Simulation summary

formula, case, method, "Fe–O distance for the bond formed in the reaction, in the product [Å]"
low-cristobalite SiO2(101) with 4.9 single silanol groups per square nanometre, "reaction O-H* + FeCp2 → O-Fe(C5H5)* + CpH (first ligand exchange), periodic surface cell, 1.63 nm²", r²SCAN+rVV10, 1.84